| crystal | case | method | remark | energy relative to AbC AbA stacking [meV per unit cell] |
|---|---|---|---|---|
| parallel bilayer of H-WTe2 on SnS2 midway between AbC AbA and AbC BcB stacking | stacking order: bottom → top, anions: uppercase, in-plane lattices: strained to match | HSE06-D3(BJ) on r2SCAN+rVV10 geometries | not checked against measurements; sensitive to the layer spacing, which this method didn't relax | 23.32 |